Computed values

- O vacancy with added H near the interface of Al<sub>2</sub>O<sub>3</sub> on GaAs(001) terminated by Ga, 0.1 Å into the amorphous Al2O3 from interface 1, the upper cation-terminated (001) face of GaAs against Al2O3: HISS (remark: one site in one model; includes a wider rearrangement of the stack; its depth differs with its charge; the same calculation in HSE06 missed its lab check) thermodynamic charge transition level ε(+3/+1) referenced to the GaAs valence band maximum 1.32 eV